Calculated properties

r²SCAN+rVV10 run on AlCl3 adsorbed on bare amorphous Al2O3, coverage 0.90 per nm², intact (remark: partly dissociated, with a bond stretched by over 18%; one small patch, and a learned potential made the glass; a bond of the surface opens) finished: closest bonding distance of adsorbate Cl to surface Al = 2.18 Å, closest bonding distance of adsorbate Al to surface O = 1.82 Å, largest change in aluminum-chlorine bond length on adsorption = 0.540 Å